Computed values

The carbon self-interstitial (C(i)) in 3C-SiC (net spin 0 μB at charge +2 and 1 μB at charge +1) was studied in DD-r2SCAN + one-dimensional multiphonon theory with HSE06 coupling (remark: a lower electronic state was found; such values missed their lab check badly, and real capture can be far faster), where its hole trapping cross-section at 300 K, direct multiphonon mechanism, trap charge +1 before capture equals 1.1e-19 cm². Within rev-vdW-DF2, the band of the antisymmetric deformation of CH3 bonded to Si (2 modes per cell) at the reacting site after the step SiH3CH3(g) → SiH2CH3* + H* (at the two atoms of one dimer (bare Ge and bare Ge)) on bare Ge(001) slab with the (2×1) reconstruction (2.6 nm² cell) (remark: the product may have lower forms) is found to have an intensity-weighted mean harmonic frequency of 1398 1/cm. the splitting of Al(CH2CHCH2)Cl2* into AlCl2* and CH2CHCH2* on the NiAl(100) surface with aluminum as the outermost layer was studied in harmonic transition-state theory on rev-vdW-DF2 (remark: this method missed its lab check on barriers), where its log10(k_1/s⁻¹), forward step, T = 200 °C equals 11.4, its log10(k_1/s⁻¹), forward step, T = 300 °C equals 11.6, its log10(k_1/s⁻¹), forward step, T = 400 °C equals 11.8, its log₁₀(k_−1/s⁻¹), reverse step, per site with θ = 1 for each reacting adsorbate, T = 300 °C equals 8.0 and its log10 of the reaction probability per gas-surface collision at 300 °C equals 0.0. The recoil ejection of H from the surface of InP(100)-(2×2), ending in P dimers with one H each (kick along the outward normal to the H atom, which has 1 H-P bond to the surface and is outermost, 1.39 nm² cell at 0 K, one trajectory after a recoil of 3.532 eV) was studied in r2SCAN molecular dynamics, where its upward displacement of the H atom at 2.22 fs equals 0.53 Å, its upward displacement of the H atom at 5.36 fs equals 1.05 Å, its upward displacement of the H atom at 10.44 fs equals 1.55 Å and its upward displacement of the H atom at 18.03 fs equals 2.06 Å.